With vdW-DF2, we obtain for a substitutional Bi impurity at the Te site (site 2 of 3) in In4HgTe3 (P2/c) (1 out of 12) a density of states N(E) averaged over approximately EF ± 0.4 eV of 0.387 states/eV per atom.
With HSEsol, we obtain for a substitutional Hf impurity at the Sc site in Sc2MoAl3 (R-3m) (1 out of 16) a density of states N(E) averaged over approximately EF ± 0.4 eV of 0.518 states/eV per atom.
With BLYP, we obtain for a neutral Pd vacancy (13-fold site) in Pd8Si2S (P-1) (33-atom simulation cell) a density of states N(E) averaged over approximately EF ± 0.4 eV of 0.402 states/eV per atom.
With DFT-LDA, we obtain for a neutral Ni vacancy in KNa2NiO2 (I4/mmm) (30-atom cell) a density of states N(E) averaged over approximately EF ± 0.4 eV of 0.377 states/eV per atom, a spin polarisation near the Fermi level of -94.70 %, a net spin magnetic moment per cell of 5.001 Bohr magnetons and a highest spin moment of any atom of 0.844 Bohr magnetons.
Calculations on a neutral Ge vacancy (site 10 of 10) in Ge10Si5C (P1) (32-atom cell) with SOGGA yield a density of states N(E) averaged over approximately EF ± 0.4 eV of 0.116 states/eV per atom.
Calculations on a neutral Ca antisite on the Ba site (site 1 of 3) in Ba3Ca (C2/m) (32-atom simulation cell) with HSE06 hybrid DFT yield a density of states N(E) averaged over approximately EF ± 0.4 eV of 1.346 states/eV per atom.
With r2SCAN+SOC, we obtain for Hf2TiRh2NiAl3 (Amm2) a density of states N(E) averaged over approximately EF ± 0.4 eV of 0.454 states/eV per atom.
With DFT (PBEsol), we obtain for a neutral S vacancy in Ti4SiC2S (P-6m2) (32-atom simulation cell) a density of states N(E) averaged over approximately EF ± 0.4 eV of 0.412 states/eV per atom.